Calculated properties

FeCo2NiB4 (#38), neutral nitrogen in an interstitial position, 24-atom cell by r²SCAN => density of states within about 0.4 eV of the Fermi level 0.399 states/eV per atom, spin polarisation near the Fermi level -1.88 %, net spin moment of the cell 5.448 μB, largest spin moment on one atom 1.625 μB
Cu2HfP2 (#164) by PBEsol => density of states within about 0.4 eV of the Fermi level 0.149 states/eV per atom